According to hybrid DFT (HSE06), cubic YGdAl₄ intermetallic [F-43m, No. 216] has a volume per atom of 20.4 Å³ per atom.